Simulation summary

[N12] trigonal Cd1 Mg2 O6 Zn3 (P3m1): volume = 10 Å³ per atom
[PET-OMAD-S (machine-learned potential)] trigonal zinc telluride (P3m1): mean lattice thermal conductivity at 300 K = 14.63 W/(m K), lattice thermal conductivity across the c axis at 300 K = 15.46 W/(m K), lattice thermal conductivity along the c axis at 300 K = 12.97 W/(m K), mean lattice thermal conductivity at 300 K with a single isotope of each element = 15.18 W/(m K) [experimental value: ZnTe (F-43m): thermal conductivity 0.18 W/(cm K) (300 K, lattice part); ZnTe (cubic, F-43m): thermal conductivity 0.18 W/(cm K) (300 K)]
[HSE06] monoclinic scandium sesquitelluride (C2/c), pressure: 2 GPa: calculated smallest direct gap = 0.835 eV
[r2SCAN] monoclinic Li4 S6 Si1 Sn1 (Cm): density = 2.422 g/cm³, mean distance to the nearest neighbour = 2.273 Å, lattice constant a = 6.829 Å, lattice constant b = 11.86 Å, lattice constant c = 6.214 Å, β of the conventional cell = 90.62 °
[HISS] cubic Ni5 Sc1 (F-43m), +1.6% (111) biaxial strain: density of states within about 0.2 eV of the Fermi level = 0.672 states/eV per atom, energy relative to the unstrained cell = 5.106 meV/atom, mean in-plane stress, positive in tension = 4.422 GPa
[PET-OMat-S (machine-learned potential)] half-Heusler MgPtSb (F-43m): volume = 21 Å³ per atom
[r2SCAN+SOC] tetragonal Ge2 Nb1 V2 Zr1 (P4mm): energy of formation = -0.6 eV per atom
[PET-MAD-S 1.6 (machine-learned potential)] orthorhombic Al1 Mo2 W1 (Ama2): lowest optical phonon at the zone centre (negative if imaginary) = 122.5 cm⁻¹